Nd3 Th8 in No. 166 by r2SCAN => K$_0$ 49 GPa
Fe1 Ni7 in No. 123 by r2SCAN => average volume per atom 10.7 Å3/atom
Si2BP in I-42d by r2SCANh => magnetic moment 0.00 Bohr magnetons per atom
pyrochlore gadolinium stannate by r2SCAN => shear modulus 99 GPa, Young's modulus of elasticity 251 GPa
Si1 Ti1 Y1 in No. 129 by r2SCAN => K$_0$ 93 GPa
Co1 Ge1 Mn2 (112) in No. 119 by r2SCAN => surface energy γ 1.38 J m⁻²
C$_4$H$_6$O$_2$S$_2$ in No. 2 by r2SCAN+rVV10 => magnetic moment 0.00 Bohr magnetons per atom
rubidium tetrathiotungstate in No. 62 by r2SCAN+rVV10 => formation energy from the elements -1.17 eV atom⁻¹